Computed values

Y8Cu5AuZn2 (space group I4/mmm) by BEEF-vdW → average DOS within approximately ±0.4 eV of the Fermi level 0.786 states/eV per atom
Ir7SbSi10 (space group Cm), near pair by HISS (remark: doubtful: the cells may differ in a second way, such as a distortion that only some of them made, so their differences needn't come from the stated change) → average DOS within approximately ±0.4 eV of the Fermi level 0.116 states/eV per atom
Ga3AlP2Sb2 (space group P3m1), neutral Sb vacancy defect (next to 3 Al and 1 Ga), periodic cell with 32 atoms by hybrid DFT (HSE06) → average DOS within approximately ±0.4 eV of the Fermi level 0.091 states/eV per atom
In3GaNAs3 (space group P1) by r²SCAN+SOC → average DOS within approximately ±0.4 eV of the Fermi level 0.080 states/eV per atom